Simulation summary

An O atom (bonded to 2 In, 1 Ga and 1 Zn; 3.80 Å from the defect) at an O vacancy holding one H (charge -1; as H on metal; the missing O was bonded to 1 In and 3 Zn; nearest metals In at 1.4 Å, Zn at 2.2 Å, Zn at 2.4 Å, Zn at 3.0 Å and In at 3.2 Å) in amorphous form of InGaZnO$_{4}$ was studied in DFT (r2SCAN) (remark: not checked against measurements; a learned potential made the glass; metals trap two of the electrons, and in HSE06 such forms are almost never as stable as charge +1; includes a lasting rearrangement of the glass; without the cell's charged background, about 0.2 eV higher per unit of positive charge; with the core hole its sign may differ), where its O 1s XPS binding energy shift (initial-state approximation) referenced to the mean of all O sites in the defect-free film equals 0.22 eV and its initial-state O 1s core-level binding energy shift relative to the same atom in the defect-free structure equals 0.01 eV.